Relaxed structures from a DFT study of these cases:
- an O vacancy with added 2 H near the interface of HfO2 on GaN(0001)
- an O vacancy near the interface of HfO2 on GaN(0001)

They can include metastable forms and reference structures, such as a clean host or a free molecule. Learned potentials proposed many of the starting structures, and made any amorphous part.

A periodic cell (Ga75H6Hf36N75O72), relaxed in r2SCAN:
264
Lattice="11.4785 0 0 -0.4415 11.47 0 0.3635 -0.1144 23.3649" pbc="T T T"
N 8.928 2.577 0.036
N 6.704 0.399 0.075
N 5.774 3.338 0.051
N 2.556 3.956 0.097
N 10.968 4.709 0.114
N 4.892 6.35 0.093
N 1.825 7.008 0.123
N 10.241 7.862 0.1
N 0.989 10.232 0.105
N 0.556 1.558 0.151
N 6.991 8.619 0.211
N 4.158 9.323 0.219
N 8.002 5.621 0.253
N 9.315 10.9 0.322
N 3.659 0.947 0.352
Ga 4.366 4.538 0.709
Ga 0.55 8.411 0.707
Ga 8.804 9.058 0.739
Ga 8.47 0.819 0.769
Ga 10.714 2.889 0.779
Ga 7.54 3.768 0.76
Ga 1.253 5.245 0.786
Ga 9.827 6.091 0.814
Ga 2.785 10.568 0.769
Ga 5.381 1.594 0.874
Ga 2.238 2.175 0.87
Ga 6.622 6.838 0.941
Ga 3.549 7.572 0.882
Ga 5.832 10.062 0.854
Ga -0.351 11.353 0.978
N 8.457 0.727 2.733
N 7.561 3.791 2.728
N 4.437 4.545 2.704
N 1.35 5.289 2.743
N 0.506 8.36 2.703
N 8.873 9.103 2.73
N 5.369 1.512 2.802
N 2.265 2.227 2.801
N 10.666 2.969 2.751
N 9.767 6.074 2.763
N 6.654 6.827 2.844
N 3.57 7.586 2.809
N 5.816 9.945 2.804
N 2.72 10.636 2.76
N -0.384 11.377 2.869
Ga 6.704 0.245 3.429
Ga 3.598 0.949 3.407
Ga 0.502 1.712 3.429
Ga 8.883 2.504 3.378
Ga 5.789 3.308 3.392
Ga 2.687 4.027 3.389
Ga 11.075 4.77 3.388
Ga 8.012 5.558 3.423
Ga 4.879 6.302 3.432
Ga 1.787 7.072 3.401
Ga 10.219 7.861 3.387
Ga 7.122 8.633 3.422
Ga 4.046 9.384 3.408
Ga 0.972 10.104 3.429
Ga 9.299 10.883 3.411
N 8.865 2.487 5.327
N 5.793 3.283 5.347
N 2.696 4.029 5.346
N 11.081 4.774 5.34
N 6.691 0.206 5.369
N 3.594 0.956 5.359
N 0.508 1.707 5.356
N 8.005 5.558 5.372
N 4.901 6.321 5.381
N 1.801 7.074 5.362
N 10.212 7.844 5.354
N 7.126 8.612 5.379
N 4.036 9.366 5.365
N 0.945 10.112 5.383
N 9.317 10.888 5.366
Ga 10.643 2.978 5.948
Ga 8.455 0.706 6.007
Ga 5.364 1.484 5.97
Ga 2.264 2.24 5.981
Ga 7.567 3.773 5.995
Ga 4.456 4.538 5.998
Ga 1.358 5.287 6.005
Ga 9.78 6.057 6.013
Ga 6.675 6.831 6.019
Ga 3.564 7.59 6.01
Ga 0.484 8.336 6.038
Ga 8.894 9.107 6.032
Ga 5.798 9.887 6.001
Ga 2.711 10.639 5.998
Ga 11.091 11.399 5.992
N 5.376 1.474 7.912
N 2.268 2.246 7.933
N 10.638 2.916 7.85
N 4.464 4.539 7.944
N 5.791 9.884 7.95
N 2.704 10.642 7.947
N 11.095 11.401 7.947
N 8.455 0.679 7.963
N 7.576 3.772 7.955
N 1.356 5.284 7.957
N 9.785 6.041 7.966
N 6.674 6.836 7.987
N 3.553 7.589 7.976
N 0.473 8.332 8.008
N 8.903 9.104 7.996
Ga 3.607 0.971 8.527
Ga 5.793 3.257 8.544
Ga 6.683 0.193 8.581
Ga 0.506 1.715 8.566
Ga 8.897 2.469 8.556
Ga 2.695 4.034 8.578
Ga 8.027 5.564 8.607
Ga 4.89 6.322 8.594
Ga 1.79 7.048 8.636
Ga 7.123 8.64 8.623
Ga 4.032 9.376 8.594
Ga 0.93 10.136 8.578
Ga 9.351 10.89 8.633
Ga 11.068 4.687 8.666
Ga 10.188 7.798 8.684
N 6.718 0.219 10.529
N 3.64 0.985 10.451
N 5.803 3.262 10.477
N 2.742 4.04 10.535
N 0.913 10.185 10.52
N 0.526 1.807 10.573
N 8.944 2.518 10.559
N 7.998 5.589 10.58
N 4.866 6.347 10.559
N 1.781 7.08 10.64
N 7.113 8.692 10.574
N 4.033 9.411 10.553
N 9.376 10.925 10.601
Ga 10.753 3.352 10.739
N 10.166 7.823 10.678
Ga 7.557 3.767 11.048
Ga 5.392 1.49 11.144
Ga 2.35 2.24 11.096
Ga 6.647 6.912 11.103
Ga 2.694 10.7 11.08
Ga 8.475 0.704 11.152
Ga 4.521 4.534 11.18
Ga 3.565 7.653 11.194
Ga 0.453 8.43 11.162
Ga 11.562 0.013 11.253
Ga 8.865 9.169 11.349
Ga 5.779 9.959 11.255
Ga 1.526 5.274 11.353
Ga 9.622 6.15 11.544
N 11.146 4.91 11.925
H 10.535 2.541 12.946
O 7.577 3.68 12.925
H 11.148 4.814 12.943
O 6.338 7.014 12.934
H 8.835 9.248 12.903
O 2.527 10.967 12.878
O 5.38 1.314 12.955
O 2.516 2.246 12.974
O 4.934 4.345 12.998
O 0.621 8.608 13.039
O 0.335 0.087 13.13
O 8.33 0.612 13.088
O 2.361 5.326 13.07
O 3.393 7.953 13.084
O 5.669 10 13.127
O 8.858 6.226 13.261
Hf 8.801 2.444 13.932
Hf 1.626 7.054 13.911
Hf 0.756 1.935 13.975
Hf 6.662 5.271 14.007
Hf 3.91 0.851 14.115
Hf 5.125 8.148 14.188
Hf 1.23 10.19 14.346
Hf 3.692 4.491 14.572
O 11.458 6.003 14.649
Hf 6.889 11.095 14.608
O 4.861 6.198 14.696
O 9.086 4.112 15.021
O 6.833 9.024 14.986
O 1.53 3.457 15.135
Hf 9.487 6.241 15.134
O 1.832 0.829 15.174
O 3.072 10.519 15.203
O 10.471 1.855 15.334
O 5.591 0.427 15.516
O 7.758 1.747 15.51
O 3.99 2.504 15.491
O 2.48 5.985 15.492
O 1.501 8.303 15.508
O 5.913 4.143 15.614
O 7.496 6.314 15.661
O 11.327 10.159 15.814
O 8.552 10.753 15.864
O 4.296 8.476 16.153
Hf 0.749 4.944 16.312
O 9.693 7.975 16.29
Hf 5.967 2.283 16.647
Hf 10.723 0.203 16.654
Hf 7.825 8.9 16.688
Hf 9.382 3.169 16.905
O 10.018 5.252 16.9
Hf 4.22 10.488 16.867
Hf 2.488 2.224 17.044
Hf 2.981 7.241 17.027
O 6.258 10.219 17.143
Hf 0.005 8.634 17.239
O 2.455 4.342 17.334
O 4.622 5.877 17.294
Hf 6.64 5.526 17.423
O 7.497 3.547 17.483
O 11.456 3.53 17.508
O 0.699 6.604 17.52
O 0.851 1.157 17.577
O 3.532 0.561 17.728
O 6.851 7.559 17.924
O 2.004 8.95 17.924
O 9.791 1.466 18.021
O 4.448 2.887 18.091
O 10.605 10.248 18.202
O 6.081 0.943 18.3
O 8.186 9.614 18.691
Hf 3.807 4.771 18.806
O 8.436 5.887 18.8
O 4.424 9.868 18.845
Hf 10.421 5.718 18.872
O 3.075 6.767 19.071
O 10.468 7.738 19.134
Hf 11.534 2.28 19.171
Hf 6.372 10.623 19.178
O 2.149 2.731 19.296
O 5.849 4.92 19.262
Hf 4.324 1.23 19.612
O 10.093 3.775 19.564
Hf 7.888 7.641 19.725
Hf 2.862 8.985 19.75
Hf 9.634 10.526 19.964
O 11.401 0.601 20.311
O 8.35 0.228 20.435
O 2.349 10.757 20.399
O 6.418 8.975 20.465
O 5.703 0.127 20.734
O 5.557 2.567 20.668
O 1.367 5.14 20.657
O 1.338 7.933 20.854
O 3.889 4.728 20.963
O 9.025 8.781 21.012
O 10.083 5.934 21.057
O 3.992 7.939 21.134
O 7.931 3.482 21.247
Hf 6.138 4.468 21.173
O 6.896 6.499 21.175
O 2.953 1.536 21.33
O 11.665 2.887 21.258
Hf 10.832 7.884 21.32
O 11.147 9.913 21.264
Hf 2.134 3.377 21.428
Hf 2.613 6.468 21.406
Hf 7.082 1.397 21.52
Hf 1.428 -0.013 21.638
Hf 9.983 3.954 21.63
Hf 5.773 8.045 22.075
H 8.263 5.754 22.629
H 3.996 0.926 22.698
H 9.786 10.767 22.677

A periodic cell (Ga75H6Hf36N75O72, charge +2), relaxed in r2SCAN:
264
Lattice="11.4785 0 0 -0.4415 11.47 0 0.3635 -0.1144 23.3649" pbc="T T T"
N 8.92 2.603 0.018
N 5.776 3.427 0.04
N 6.732 0.431 0.074
N 0.586 1.628 0.102
N 2.556 4.02 0.101
N 10.956 4.733 0.102
N 4.864 6.414 0.138
N 10.27 7.876 0.09
N 0.997 10.271 0.111
N 1.839 7.046 0.205
N 7.016 8.643 0.207
N 4.161 9.358 0.194
N 3.657 1.01 0.305
N 8.006 5.653 0.262
N 9.336 10.944 0.305
Ga 4.369 4.596 0.731
Ga 0.554 8.454 0.734
Ga 8.836 9.088 0.717
Ga 8.49 0.856 0.796
Ga 5.392 1.657 0.826
Ga 10.702 2.927 0.77
Ga 7.551 3.806 0.766
Ga 1.23 5.276 0.823
Ga 9.827 6.114 0.822
Ga 5.847 10.095 0.843
Ga 2.797 10.621 0.756
Ga 2.242 2.231 0.885
Ga 3.55 7.636 0.946
Ga 6.641 6.866 0.961
Ga -0.332 11.423 0.956
N 8.461 0.773 2.749
N 7.565 3.823 2.738
N 4.431 4.587 2.719
N 0.504 8.409 2.722
N 8.879 9.148 2.715
N 2.726 10.687 2.744
N 5.367 1.556 2.765
N 2.258 2.272 2.812
N 10.663 3.011 2.754
N 1.338 5.326 2.774
N 9.766 6.108 2.774
N 5.817 9.986 2.79
N 6.655 6.865 2.856
N 3.567 7.638 2.853
N -0.381 11.439 2.854
Ga 6.697 0.291 3.418
Ga 3.603 0.998 3.402
Ga 8.891 2.547 3.407
Ga 5.786 3.342 3.388
Ga 2.682 4.069 3.41
Ga 11.065 4.804 3.417
Ga 8.009 5.591 3.433
Ga 4.88 6.342 3.443
Ga 1.779 7.114 3.419
Ga 10.212 7.903 3.384
Ga 7.127 8.679 3.412
Ga 4.048 9.441 3.415
Ga 0.972 10.163 3.419
Ga 9.307 10.924 3.405
Ga 0.491 1.765 3.454
N 5.786 3.314 5.343
N 6.682 0.252 5.364
N 3.586 1.002 5.357
N 0.482 1.769 5.397
N 8.878 2.534 5.373
N 2.685 4.067 5.369
N 11.071 4.817 5.383
N 7.991 5.591 5.386
N 4.894 6.354 5.383
N 1.792 7.112 5.383
N 10.197 7.887 5.351
N 7.117 8.654 5.37
N 4.03 9.415 5.365
N 0.936 10.168 5.376
N 9.313 10.932 5.362
Ga 11.52 -0.025 5.998
Ga 8.446 0.741 6.007
Ga 5.355 1.524 5.981
Ga 2.257 2.275 5.995
Ga 10.637 3.04 6.032
Ga 7.547 3.804 6.008
Ga 4.456 4.57 5.995
Ga 1.355 5.327 6.025
Ga 9.758 6.11 6.008
Ga 6.66 6.874 6.012
Ga 3.568 7.634 5.997
Ga 0.469 8.39 6.015
Ga 8.88 9.154 6.019
Ga 5.793 9.932 5.993
Ga 2.705 10.684 5.993
N 5.36 1.508 7.929
N 4.457 4.564 7.936
N 5.781 9.921 7.942
N 2.695 10.673 7.942
N 11.514 -0.013 7.961
N 8.445 0.717 7.966
N 2.252 2.268 7.953
N 10.634 3.035 8.01
N 7.542 3.789 7.974
N 1.347 5.318 8.01
N 9.741 6.102 7.976
N 6.647 6.871 7.98
N 3.564 7.625 7.96
N 0.448 8.386 7.98
N 8.88 9.151 7.983
Ga 3.596 0.991 8.541
Ga 6.667 0.223 8.58
Ga 0.5 1.752 8.606
Ga 8.857 2.494 8.584
Ga 5.755 3.287 8.589
Ga 2.72 4.041 8.587
Ga 11.034 4.833 8.627
Ga 7.973 5.587 8.584
Ga 4.872 6.333 8.598
Ga 1.796 7.131 8.575
Ga 7.105 8.672 8.609
Ga 4.027 9.411 8.584
Ga 0.921 10.182 8.56
Ga 9.33 10.923 8.638
Ga 10.165 7.868 8.662
N 6.675 0.209 10.532
N 3.619 0.985 10.466
N 5.735 3.281 10.54
N 2.742 4.037 10.544
N 7.932 5.571 10.543
N 0.918 10.186 10.503
N 0.517 1.76 10.614
N 8.848 2.463 10.572
N 4.842 6.32 10.567
N 1.776 7.127 10.551
N 7.098 8.692 10.559
N 4.019 9.413 10.55
N 9.353 10.918 10.613
N 10.994 4.83 10.658
N 10.151 7.843 10.657
Ga 1.366 5.291 10.994
Ga 2.35 2.248 11.13
Ga 10.611 3.003 11.092
Ga 7.498 3.763 11.056
Ga 6.62 6.906 11.053
Ga 3.558 7.64 11.13
Ga 0.449 8.432 11.105
Ga 2.69 10.703 11.094
Ga 11.555 -0.053 11.248
Ga 8.414 0.649 11.177
Ga 5.366 1.487 11.164
Ga 5.761 9.946 11.246
Ga 4.473 4.544 11.35
Ga 9.611 6.097 11.361
Ga 8.844 9.151 11.352
H 10.483 2.74 12.801
O 1.675 5.337 12.813
O 7.522 3.639 12.931
O 6.443 6.98 12.898
H 8.824 9.218 12.908
O 2.598 10.915 12.915
O 5.41 1.31 12.977
O 2.514 2.128 12.993
O 3.48 7.772 13.041
O 0.693 8.633 12.981
O 0.345 0.019 13.129
O 8.342 0.581 13.117
O 5.712 9.966 13.127
O 4.808 4.472 13.224
O 9.007 6.08 13.184
H 1.289 4.592 13.431
Hf 1.672 7.089 13.85
Hf 0.729 1.871 13.974
Hf 8.714 2.403 13.993
Hf 6.84 5.319 14.003
Hf 3.943 0.883 14.135
Hf 5.205 8.124 14.144
Hf 1.248 10.148 14.304
O 0.847 3.774 14.468
O 0.037 6.216 14.716
Hf 6.942 10.988 14.654
O 5.223 6.28 14.879
O 8.986 4.108 15.05
O 6.908 8.936 14.961
Hf 9.595 6.199 15.101
O 10.409 1.752 15.24
Hf 4.152 4.534 15.224
O 1.87 1.126 15.329
O 2.605 5.954 15.322
O 2.975 10.629 15.3
O 1.538 8.32 15.477
O 5.653 0.292 15.553
O 7.757 1.683 15.562
O 4.183 2.403 15.62
O 6.128 4.107 15.709
O 7.645 6.384 15.748
O -0.068 10.22 15.799
O 8.58 10.641 15.914
O 4.278 8.441 16.07
Hf 0.818 4.837 16.162
O 9.777 7.927 16.326
Hf 10.678 0.135 16.655
Hf 7.812 8.657 16.707
Hf 6.066 2.13 16.776
O 10.196 5.172 16.84
Hf 9.453 3.159 16.923
O 2.622 4.059 16.855
Hf 4.248 10.358 16.867
Hf 2.956 7.182 16.982
O 4.558 5.591 17.132
O 6.303 10.07 17.135
Hf 2.548 1.969 17.169
Hf 0.084 8.614 17.184
O 11.608 3.298 17.254
Hf 6.688 5.442 17.44
O 0.857 6.52 17.391
O 7.581 3.484 17.589
O 0.921 0.965 17.754
O 3.61 0.393 17.864
O 2.105 8.903 17.904
O 9.826 1.45 18.001
O 6.715 7.453 18.004
O 4.446 2.713 18.218
O 10.611 10.185 18.151
O 6.222 0.843 18.345
O 8.531 5.958 18.656
O 8.244 9.423 18.679
Hf 3.737 4.593 18.792
Hf 10.502 5.785 18.784
O 4.503 9.812 18.877
O 3.12 6.62 18.955
Hf 11.558 2.249 19.128
O 10.841 7.74 19.108
O 2.031 3.127 19.223
O 5.793 4.845 19.224
Hf 6.475 10.478 19.161
O 10.185 3.823 19.377
Hf 4.446 0.98 19.727
Hf 7.845 7.532 19.81
Hf 2.93 8.878 19.756
Hf 9.727 10.405 19.936
O 11.446 0.55 20.306
O 8.464 0.103 20.399
O 6.487 8.912 20.522
O 2.531 10.668 20.503
O 5.637 2.405 20.729
O 5.859 -0.029 20.783
O 3.881 4.619 20.934
O 1.328 5.219 20.94
O 10.049 5.939 20.945
O 1.51 7.9 20.94
O 9.14 8.636 20.946
O 4.1 7.808 21.047
O 2.897 1.561 21.106
O 11.6 2.869 21.194
O 7.988 3.434 21.165
Hf 6.139 4.337 21.151
O 6.873 6.386 21.212
O 11.248 9.83 21.219
Hf 10.972 7.797 21.311
Hf 7.232 1.291 21.494
Hf 2.065 3.388 21.471
Hf 1.483 -0.071 21.599
Hf 9.992 3.976 21.552
Hf 2.733 6.411 21.578
Hf 5.774 8.024 22.141
H 8.244 5.77 22.637
H 3.995 0.994 22.654
H 9.776 10.859 22.656

A periodic cell (Ga75H6Hf36N75O72, charge +2), relaxed in r2SCAN:
264
Lattice="11.4785 0 0 -0.4415 11.47 0 0.3635 -0.1144 23.3649" pbc="T T T"
N 8.944 2.594 0.028
N 5.788 3.362 0.028
N 6.736 0.404 0.07
N 0.569 1.575 0.126
N 2.56 3.958 0.083
N 10.99 4.729 0.091
N 4.915 6.351 0.071
N 1.839 7.006 0.08
N 10.255 7.875 0.133
N 0.993 10.238 0.104
N 8.034 5.616 0.232
N 7.014 8.607 0.178
N 4.181 9.325 0.174
N 3.669 0.962 0.336
N 9.327 10.919 0.32
Ga 4.382 4.546 0.7
Ga 0.579 8.419 0.725
Ga 2.809 10.574 0.747
Ga 8.489 0.841 0.792
Ga 5.398 1.61 0.85
Ga 10.729 2.905 0.785
Ga 7.545 3.776 0.766
Ga 1.274 5.256 0.79
Ga 9.842 6.094 0.831
Ga 8.81 9.079 0.754
Ga 5.843 10.056 0.826
Ga 2.245 2.183 0.881
Ga 6.648 6.832 0.943
Ga 3.569 7.589 0.854
Ga -0.338 11.374 0.983
N 8.47 0.758 2.747
N 7.573 3.804 2.731
N 4.443 4.557 2.694
N 1.357 5.306 2.744
N 0.519 8.378 2.705
N 8.88 9.127 2.729
N 2.732 10.655 2.739
N 5.378 1.531 2.779
N 2.265 2.244 2.809
N 10.676 2.995 2.755
N 9.776 6.085 2.771
N 6.667 6.84 2.837
N 3.579 7.601 2.784
N 5.831 9.962 2.779
N -0.375 11.409 2.872
Ga 6.708 0.264 3.421
Ga 3.61 0.968 3.401
Ga 8.9 2.531 3.408
Ga 5.795 3.321 3.389
Ga 2.696 4.044 3.397
Ga 11.086 4.789 3.412
Ga 8.018 5.57 3.432
Ga 4.885 6.316 3.419
Ga 1.803 7.089 3.401
Ga 10.225 7.88 3.382
Ga 7.127 8.652 3.418
Ga 4.058 9.402 3.388
Ga 0.985 10.132 3.422
Ga 9.309 10.908 3.417
Ga 0.502 1.743 3.459
N 5.8 3.302 5.341
N 10.208 7.871 5.346
N 4.041 9.391 5.343
N 6.694 0.237 5.363
N 3.599 0.985 5.355
N 0.493 1.756 5.398
N 8.89 2.525 5.37
N 2.699 4.052 5.359
N 11.084 4.808 5.375
N 8.003 5.577 5.381
N 4.904 6.336 5.365
N 1.806 7.096 5.364
N 7.126 8.635 5.371
N 0.945 10.149 5.373
N 9.32 10.919 5.365
Ga 8.456 0.733 6.011
Ga 5.368 1.512 5.982
Ga 2.27 2.26 5.995
Ga 10.649 3.032 6.034
Ga 7.558 3.793 6.016
Ga 4.469 4.555 5.997
Ga 1.369 5.314 6.02
Ga 9.767 6.096 6.013
Ga 6.669 6.854 6.013
Ga 3.579 7.615 5.989
Ga 0.481 8.37 6.014
Ga 8.892 9.139 6.02
Ga 5.8 9.917 5.988
Ga 2.719 10.665 5.982
Ga 11.089 11.431 5.999
N 5.378 1.508 7.93
N 4.476 4.552 7.942
N 3.57 7.613 7.949
N 5.791 9.919 7.936
N 2.708 10.665 7.927
N 11.527 -0.018 7.957
N 8.462 0.722 7.964
N 2.269 2.261 7.952
N 10.649 3.036 8.006
N 7.555 3.788 7.979
N 1.357 5.314 8.003
N 9.746 6.096 7.981
N 6.659 6.858 7.98
N 0.456 8.372 7.976
N 8.894 9.145 7.979
Ga 3.618 0.98 8.537
Ga 0.934 10.172 8.548
Ga 6.688 0.223 8.581
Ga 0.511 1.752 8.602
Ga 8.873 2.5 8.598
Ga 5.781 3.28 8.615
Ga 2.729 4.04 8.581
Ga 11.044 4.832 8.639
Ga 7.983 5.577 8.613
Ga 4.88 6.328 8.597
Ga 1.803 7.123 8.582
Ga 7.117 8.665 8.593
Ga 4.034 9.401 8.572
Ga 9.339 10.922 8.636
Ga 10.172 7.86 8.675
N 6.711 0.219 10.527
N 3.652 0.974 10.463
N 2.75 4.046 10.537
N 7.108 8.693 10.537
N 4.022 9.405 10.531
N 0.932 10.18 10.484
N 0.534 1.769 10.604
N 8.874 2.488 10.571
N 5.771 3.276 10.58
N 7.937 5.572 10.583
N 4.845 6.325 10.563
N 1.776 7.126 10.56
N 9.36 10.929 10.603
N 11.005 4.847 10.663
N 10.15 7.845 10.675
Ga 1.373 5.293 11.011
Ga 6.621 6.92 11.048
Ga 2.377 2.245 11.096
Ga 10.632 3.019 11.12
Ga 7.535 3.757 11.146
Ga 3.556 7.642 11.138
Ga 0.448 8.44 11.116
Ga 2.697 10.694 11.092
Ga 11.569 -0.052 11.214
Ga 8.448 0.69 11.203
Ga 5.396 1.472 11.191
Ga 5.769 9.948 11.192
Ga 4.482 4.545 11.328
Ga 8.844 9.169 11.345
Ga 9.614 6.102 11.418
H 10.559 2.869 12.805
O 1.669 5.348 12.849
O 2.589 2.144 12.946
O 6.41 7.047 12.892
H 8.777 9.256 12.9
O 2.596 10.884 12.912
O 5.48 1.237 13.01
O 7.637 3.692 13.039
O 3.433 7.788 13.046
O 0.651 8.662 12.992
O 0.381 0.013 13.07
O 8.408 0.712 13.107
O 5.674 9.988 13.06
O 4.803 4.5 13.199
O 9.012 6.056 13.259
H 1.333 4.605 13.45
Hf 0.781 1.872 13.893
Hf 1.62 7.137 13.877
Hf 6.777 5.376 13.964
Hf 3.937 0.828 14.115
Hf 5.16 8.181 14.142
Hf 8.817 2.495 14.227
Hf 1.182 10.209 14.339
Hf 6.861 11.121 14.492
O 0.969 3.709 14.62
O 0.001 6.202 14.721
O 5.144 6.324 14.866
O 6.833 9.047 14.945
O 10.516 1.593 15.034
O 1.91 1.043 15.224
Hf 4.087 4.563 15.18
Hf 9.557 6.226 15.22
O 2.949 10.585 15.299
O 2.556 6.012 15.362
O 5.579 0.24 15.543
O 7.594 1.638 15.452
O 9.17 4.064 15.47
O 1.422 8.366 15.499
O 4.13 2.406 15.57
O 6.041 4.133 15.667
O 7.577 6.307 15.683
O 11.315 10.332 15.828
O 8.457 10.77 15.918
O 4.259 8.479 16.076
Hf 0.787 4.924 16.181
O 9.718 8.064 16.223
Hf 10.546 0.312 16.624
Hf 5.987 2.113 16.728
Hf 7.799 8.85 16.653
O 2.583 4.062 16.877
Hf 4.207 10.382 16.889
Hf 2.963 7.245 17.021
Hf 2.565 1.976 17.095
O 4.446 5.63 17.131
O 10.285 5.554 17.066
Hf -0.012 8.71 17.177
O 6.226 10.039 17.227
Hf 6.543 5.458 17.399
O 1.019 6.579 17.508
O 0.78 1.21 17.56
O 7.292 3.415 17.628
Hf 9.233 3.792 17.638
O 0.182 3.822 17.749
O 3.514 0.396 17.866
O 9.801 1.786 17.948
O 6.847 7.447 17.921
O 2.041 8.977 17.917
O 4.445 2.756 18.151
O 10.595 10.3 18.174
O 6.081 0.792 18.318
O 8.304 5.542 18.626
O 8.245 9.481 18.664
Hf 3.636 4.592 18.776
O 4.436 9.808 18.913
Hf 11.227 5.724 19.029
O 3.218 6.75 19.019
O 10.587 7.646 19.005
Hf 11.543 2.292 19.143
O 2.192 2.811 19.242
O 5.638 4.904 19.236
Hf 6.421 10.443 19.204
O 10.126 3.876 19.567
Hf 8.002 7.388 19.619
Hf 4.397 1.05 19.679
Hf 2.86 8.958 19.754
Hf 9.667 10.439 19.94
O 11.402 0.604 20.314
O 1.413 5.154 20.263
O 8.405 0.135 20.393
O 6.502 8.768 20.394
O 2.416 10.732 20.478
O 5.594 2.451 20.68
O 5.789 -0.001 20.784
O 1.334 7.816 20.782
O 9.075 8.639 20.923
O 3.803 4.646 20.954
O 10.227 5.94 21.006
Hf 6.146 4.373 21.11
O 6.98 6.356 21.137
O 11.664 2.96 21.229
O 7.955 3.424 21.184
O 3.993 7.886 21.16
O 11.185 9.879 21.236
O 2.919 1.541 21.295
Hf 2.15 3.337 21.426
Hf 2.67 6.438 21.373
Hf 10.846 7.879 21.404
Hf 7.159 1.312 21.504
Hf 1.42 -0.027 21.647
Hf 9.976 3.973 21.659
Hf 5.842 7.964 22.051
H 8.238 5.758 22.616
H 4.008 0.943 22.686
H 9.774 10.818 22.672
